Calculations on the interstitial-substitutional N-P pair (P on the Mo site) in Mo in #229 (108-site supercell, pair distance 1.73 Å, no shared host neighbors, N coordinated to 5 Mo) with r²SCAN yield a displacement of P from the ideal lattice site of 0.51 Å.